clean Ru(10$\bar{1}$0) surface after uptake of 1.1 F atoms/nm², surface unit cell of 0.92 nm² by r²SCAN+rVV10 (remark: r2SCAN+rVV10's magnetism here may be an artefact; this method missed its lab check on level shifts) -> vacuum level relative to the Fermi level 5.16 eV, work function change relative to the unmodified surface 0.30 eV
cubic purple gold in No. 225, freestanding 1.73-nm-thick (111)-oriented thin film, 15 atomic planes, both surfaces ending in Al 0.87 Å above the adjacent Au plane as cut by r²SCAN (remark: this method missed its lab check on elements' work functions) -> workfunction ϕ 4.53 eV
clean Au(111) surface after uptake of 1.1 Cl atoms/nm², surface unit cell of 0.87 nm² by rev-vdW-DF2//r²SCAN+rVV10 (remark: r2SCAN+rVV10 missed its lab check on level shifts) -> vacuum level relative to the Fermi level 5.58 eV, work function change relative to the unmodified surface 0.14 eV
an adlayer of atomic Si on Al/Cu-terminated η2-CuAl(001) (axes b < c < a), 1.23 nm² cell by rev-vdW-DF2 -> Φ(θ = 10.6 nm⁻²) 4.64 eV, mean Bader partial charge summed over each adsorbate, at 10.6 adsorbates per square nanometer -0.38 e, Φ(θ = 12.2 nm⁻²) 4.75 eV, mean Bader partial charge summed over each adsorbate, at 12.2 adsorbates per square nanometer -0.26 e, Φ(θ = 14.6 nm⁻²) 4.62 eV, mean Bader partial charge summed over each adsorbate, at 14.6 adsorbates per square nanometer -0.24 e
trigonal Ni$_2$Al$_3$ in No. 164, free-standing [10$\bar{1}$0] NW (diameter 0.61 nm), 15-atom Al$_9$Ni$_6$ repeat unit by r²SCAN (remark: this method missed its lab check on elements' work functions) -> workfunction ϕ 4.29 eV
initially bare Ag(111), after adsorbing 1.2 S per nm², 0.86 nm² cell by r²SCAN+rVV10 (remark: this method missed its lab check on level shifts) -> vacuum level relative to the Fermi level 4.98 eV, work function change relative to the unmodified surface 0.47 eV
tetragonal zirconium trialuminide in No. 139, freestanding 3.66-nm-thick (001)-oriented thin film, D0₂₃ structure, symmetric Al-terminated slab of 25 layers, cut 2.14 Å above the next layer containing both Al and Zr by r²SCAN (remark: this method missed its lab check on elements' work functions) -> workfunction ϕ 4.20 eV
S-covered (3.8 per nm²) rearranged C54-TiSi$_2$(001), starting from the bare surface, surface unit cell of 1.57 nm² by r²SCAN+rVV10 (remark: a rebuilt layer, which a real surface needn't reach) -> vacuum level relative to the Fermi level 4.26 eV, work function change relative to the unmodified surface -0.24 eV
clean W(100) surface after uptake of 2.5 F atoms/nm², surface unit cell of 0.80 nm² by rev-vdW-DF2//r²SCAN+rVV10 (remark: r2SCAN+rVV10 missed its lab check on level shifts; r2SCAN+rVV10's magnetism here may be an artefact) -> vacuum level relative to the Fermi level 5.01 eV, work function change relative to the unmodified surface 0.44 eV
Al2Sc in Fd-3m, free-standing 2.4 nm thick (111) film, 21 atomic layers, both faces Al-terminated and cut 1.64 Å above the next Sc layer by RPBE on rescaled r²SCAN geometries (remark: this method missed its lab check on elements' work functions) -> workfunction ϕ 4.24 eV
OsAl in Pm-3m, free-standing 1.91 nm thick (110) film, 9 atomic layers by PBEsol on rescaled r²SCAN geometries (remark: this method missed its lab check on elements' work functions) -> workfunction ϕ 4.98 eV
initially bare NbN(100) after substitution of 1.3 N/nm² by O, surface unit cell of 0.78 nm² by RPBE//r²SCAN+rVV10 (remark: a rebuilt layer, which a real surface needn't reach) -> vacuum level relative to the Fermi level 3.72 eV, work function change relative to the unmodified surface 0.72 eV
TiN in Fm-3m, free-standing 1.6 nm diameter [100] nanowire, 90 atoms per repeat, as Ti45N45 by r²SCAN (remark: this method missed its lab check on elements' work functions) -> workfunction ϕ 2.73 eV
layer of adsorbed OH on aluminum-terminated NiAl (100), 1.0 nm² surface supercell by rev-vdW-DF2 -> Φ(θ = 14.1 nm⁻²) 3.68 eV, mean Bader partial charge summed over each adsorbate, at 14.1 adsorbates per square nanometer -0.87 e
orthorhombic zirconium disilicide in No. 63, free-standing [100] NW (diameter 1.32 nm), 30-atom Zr$_{10}$Si$_{20}$ repeat unit by PBEsol on rescaled r²SCAN geometries (remark: this method missed its lab check on elements' work functions; partly reconstructed from the ideal cut) -> workfunction ϕ 4.25 eV
TaP in I41md, free-standing 1.14 nm thick (001) film, 8 atomic layers, unlike faces with the top one Ta-terminated, with 9 F atoms/nm² adsorbed in an ordered layer on the top face by PBEsol on rescaled r²SCAN geometries (remark: this method missed its lab check on elements' work functions) -> work function Φ averaged over both faces 5.44 eV